Computed values

Compound; Case; Method; Remark; Result
O-vacancy defect near the interface between SiO₂ and Si(111); 2.2 Å into the amorphous SiO2 from interface 2, at a site bonded to 2 Si; r2SCAN meta-GGA; "one site in one model; shallow levels aren't counted"; q for all EF within the Si band gap 0.00 e
sixth intermediate in the aqueous cleavage of the Si-N bond of Si(OSiH3)2(NH2)-NHSiH3 (a cluster model of silicon oxynitride) by HF with H3PO4; "3 further explicit waters, etchant at 1 mol/L, its parts already together, associative path; at this point: adduct"; B3LYP-D4/C-PCM; -; "interatomic distance r(Si-N) for the bond to the departing group 1.959 angstrom; new-bond length d(Si–F) 1.710 angstrom; bond angle between the newly attached and departing groups 89 degrees"
amorphous In-Ga oxide (In:Ga = 1:1); "In atom (bonded to 5 O; 3.85 Å from the defect) at interstitial H (charge -1; as a hydroxyl; nearest metals In at 2.4 Å, Ga at 2.6 Å, In at 2.8 Å, Ga at 3.1 Å and Ga at 3.3 Å)"; r2SCAN meta-GGA; "not checked against measurements; a learned potential made the glass; metals trap two of the electrons, and in HSE06 such forms are almost never as stable as charge +1; without the cell's charged background, about 0.2 eV higher per unit of positive charge; with the core hole its sign may differ"; "ΔEB(In 1s, initial state) with respect to the pristine-film In average -0.35 eV; In 1s binding energy shift without final-state effects, relative to the same atom in the absence of the defect -0.32 eV"
an O vacancy near the interface of amorphous Al2O3 on monolayer MoS2; 3.8 Å into the amorphous Al2O3 from interface 2, at a site bonded to 3 Al; HISS; "one site in one model; one charge is only metastable; not converged with the cell's size; the same calculation in HSE06 missed its lab check"; Et − EV (+1/0, ML MoS₂) 2.83 eV
bare monoclinic ZrO2(001); ordered monolayer of the sulfonic acid C4H10O3S (R-SO3H → RSO3* + H*, R = butyl, H* on a surface anion); optB88-vdW on rev-vdW-DF2 geometries; "this kind of calculation missed its lab check; at one density or more, includes a rearrangement of the surface"; coverage Γ with the lowest energy per adsorbed molecule (2.48 or 3.73) 2.48 molecules/nm²
Ru/Si-terminated CsCl-type RuSi(110) precovered with 7.2 Cl per nm², with SiH₃N(CH₃)₂ adsorbed; 0.97 nm² cell; r²SCAN+rVV10//rev-vdW-DF2; "the same calculation in rev-vdW-DF2 missed its lab check on clean surfaces; the surface itself rearranges; the layer rearranges into a higher form than its reference, and a lower one may exist; it may split as it lands"; change in adsorbate binding energy from the clean surface (positive = weakened, negative = strengthened) 1.00 eV
corundum (Al₂O₃); carbon–carbon complex (C(O)–C(Al)), in its lowest form at each charge; DD-r²SCAN; not checked against measurements; "lowest eigenvalue of the elastic dipole tensor in charge state -3, with the Fermi level at the VBM (positive for lattice expansion) 6.1 eV; intermediate principal double-force moment of the defect (elastic dipole, positive = expansive), charge -3, Fermi level at the top of the valence band 30.5 eV; maximum eigenvalue of the elastic dipole tensor Pij for q = -3 and EF = E_VBM (positive = expansive) 43.7 eV"
surface reaction NO(ads) → N(ads) + O(ads) on Al-terminated Ni₂Al₃(10-11); -; harmonic transition-state theory on rev-vdW-DF2; this method missed its lab check on barriers; "log10 k_fwd (s⁻¹) at 200 °C 12.8; log10 k_fwd (s⁻¹) at 300 °C 12.8; log10 k_fwd (s⁻¹) at 400 °C 12.9; 300 °C reverse rate constant per site at unit coverages, log10(k/s⁻¹) -17.9"